Calculated properties

Calculations on a Zn atom (bonded to 4 O; 2.51 Å from the defect) at interstitial H (charge -1; as H on metal; nearest metals In at 1.8 Å, Zn at 2.0 Å, Zn at 2.4 Å, Zn at 2.5 Å and In at 3.2 Å) in amorphous InGaZnO4 of low density (5.24 g/cm³) with r2SCAN (remark: such values missed their lab check; a learned potential made the glass; usually not the lowest form at this charge) yield a quadrupole coupling C_Q of ⁶⁷Zn of 16.1 MHz and a field-gradient asymmetry η of 0.66.